First-principles data

SiO2 (amorphous, surface OH: 4.1 nm⁻²), band of the Si-O stretch of OH bonded to Si (mixed with the motion of the slab's own bonds; the lower in wavenumber of 2 such; 3 modes per cell), simulation cell of 1.5 nm² by HSE06-D3(BJ) (remark: such values missed their lab check in r2SCAN+rVV10; one small patch, and a learned potential made the glass) -> intensity-weighted band centre (harmonic) 937 cm⁻¹